Computed values

compound & symmetry & system & experimental value & method & remark & result \\
\hline
ZrTiN2 & P4/mmm & +0.5% uniaxial strain along [001] & - & WC & - & calculated energy band gap 0.00 eV \\
TiMoAl$_2$ & #47 & - & - & EAM (force field) & - & cell volume per atom 17.4 Å³/atom \\
Ta$_2$Ru$_2$Ni$_3$Si$_8$ & #160 & +1% biaxial strain parallel to (0001) & - & PBEsol & - & average DOS within approximately ±0.4 eV of the Fermi level 0.481 states/eV per atom; strain energy per atom 1.608 meV atom⁻¹; average in-plane stress (tensile positive) 1.755 GPa \\
MnFePtNi & #47 & strained +2.25% in shear between [100] and [010] & - & SCAN & - & average DOS within approximately ±0.4 eV of the Fermi level 0.612 states/eV per atom; largest single-site spin moment (m$_{max}$) 3.655 μ_B \\
VSSe & - & 2D sheet & - & PBEsol & doubtful & work function 5.79 eV \\
Ba$_2$ZrSnO$_6$ & #123 & +1% axial strain in the [100] direction & - & rigid-ion Morse (force field) & - & strain energy per atom 1.238 meV atom⁻¹; uniaxial stress (tension positive) 2.702 GPa \\
Pt$_2$SnTe$_6$ & #164 & -1% axial strain in the [1$\bar{1}$00] direction & - & PBE+D3(BJ) & - & cell volume per atom 25.9 Å³/atom \\
ordered Ta$_{0.5}$Nb$_{0.5}$P & #44 & strained +1.5% in shear between [010] and [001] & - & PET-OMAD-S (machine-learned potential) & - & strain energy per atom 1.141 meV atom⁻¹; shear stress 1.517 GPa \\
La$_2$TiFeO$_6$ & #148 & +1% biaxial strain parallel to (0001) & - & PBE & - & average DOS within approximately ±0.2 eV of the Fermi level 0.272 states/eV per atom; degree of spin polarisation around E$_F$ -100 %; largest single-site spin moment (m$_{max}$) 3.374 μ_B \\
CoNiGeSi & Pm & -1.6% uniaxial strain along [100] & - & PBEsol & - & cell volume per atom 12.3 Å³/atom \\
Sr$_3$Zr$_2$O$_7$ & #139 & at the lattice parameters of Sr$_3$Ti$_2$O$_7$ & - & PBE & - & average electron effective mass 0.47 mₑ \\
ordered Ba$_{0.5}$Sr$_{0.5}$ZrO$_3$ & #123 & - & - & LDA & - & average electron effective mass 0.47 mₑ \\
Zr$_2$PtSe$_6$ & - & 2D sheet, at the lattice parameters of HfZr$_2$Se$_6$ & - & HSE06 & - & calculated E$_g$^dir 1.741 eV \\
Al$_2$GaP$_2$As & #156 & +3% biaxial (10$\bar{1}$0) strain at constant perpendicular cell length & - & PBE0@PBE & - & calculated energy band gap 2.46 eV \\
Hf$_2$NiCu & #38 & +0.8% biaxial strain parallel to (010) & - & WC & - & mean Fermi velocity ⟨v$_F$⟩ 2.147 10⁵ m/s; strain energy per atom 1.587 meV atom⁻¹; average in-plane stress (tensile positive) 1.675 GPa \\
tin(II) sulfide & #62 & - & band gap 1.08 eV (orthorhombic) & PBE & doubtful: the k-points may have missed a band edge, or a crossing of bands & calculated energy band gap 0.66 eV \\